Calculated properties

aqueous reaction between the HF2⁻ anion and SiCl3-Cl that breaks the Si–Cl bond, 3 further explicit waters, etchant at 1 mol/L, associative path | DLPNO-CCSD(T)/CBS//B3LYP-D4 plus ωB97M-V/SMD solvation (remark: this method missed its lab check; the change with temperature is unreliable) | log10 of the per-bond transition state theory rate in s⁻¹ at 80 °C in 1 M etchant 4.7
CH2CC* + CH* formation from CH2C(C)CH* on the (10-11) plane of ε-TaN with a terminating N layer | harmonic transition-state theory on r2SCAN+rVV10//rev-vdW-DF2 (remark: the same calculation in rev-vdW-DF2 missed its lab check on barriers) | log10 k_fwd (s⁻¹) at 200 °C -2.6 | log10 k_fwd (s⁻¹) at 300 °C 0.2 | log10 k_fwd (s⁻¹) at 400 °C 2.2 | log₁₀(k_−1/s⁻¹), reverse step, per site with θ = 1 for each reacting adsorbate, T = 300 °C -14.4
(100)-(2×1) Si0.5Ge0.5 with one F on each dimer atom, etch step (*Si)2GeF2 + HF(g) → (*Si)GeF3 + *SiH (HF breaking the Ge-Si back bond; once the site has reacted with 1 F2), at a site where one Ge atom starts bonded to F at 1.72, F at 1.77, Si at 2.39, Si at 2.40 Å, 1.22 nm² cell | RPBE//r2SCAN+rVV10 (remark: not checked against measurements; one random arrangement of the alloy) | binding energy of the reactant on the surface before reaction (negative if bound) -0.03 eV | reaction energy ΔE_r from the isolated reactants to the product 0.15 eV
amorphous 3:1:2 indium-gallium-zinc oxide, O atom (bonded to 2 In and 2 Zn; 3.76 Å from the defect) at interstitial H (charge +1; as a hydroxyl; nearest metals In at 2.6 Å, In at 2.7 Å, Ga at 2.9 Å, In at 3.0 Å and Ga at 3.1 Å) | DFT-r2SCAN (remark: such values missed their lab check; a learned potential made the glass) | ¹⁷O quadrupole coupling constant (C_Q) -1.20 MHz | electric-field-gradient (EFG) asymmetry η 0.66
reaction Ti(CH3CH(CH2)CH3)F3* + H* → TiF3* + CH3CH(CH3)CH3* on Al-terminated γ-TiAl(110) | r2SCAN+rVV10//rev-vdW-DF2 (remark: the same calculation in rev-vdW-DF2 missed its lab check; a much lower path may exist; the slab's lower magnetic state isn't used) | activation energy relative to the separately adsorbed reactants 1.35 eV
polar orthorhombic (Pca21) HfO2 with In on 12.5% of the cation sites and Nb on 12.5% of the cation sites, stress-free, one quasi-random Hf24In4Nb4O64 cell | r2SCAN+rVV10 | crystallographic density 9.622 g cm⁻³ | effective phonon frequency of the polar modes 301 1/cm
wurtzite AlN with Zn on 25% of the cation sites and Si on 25% of the cation sites, stress-free, one quasi-random Al24Zn12Si12N48 cell, lowest unconstrained path found for polarization reversal in 48 formula units | HSE06 on r2SCAN+rVV10 geometries (remark: not checked against measurements) | energy barrier for polarization reversal 96.7 meV per formula unit
zinc blende Al0.75Sc0.25N with La on 12.5% of the cation sites, stress-free, one quasi-random Al30Sc12La6N48 cell | DFT-PBEsol (remark: not checked against measurements) | lattice constant a 4.626 Å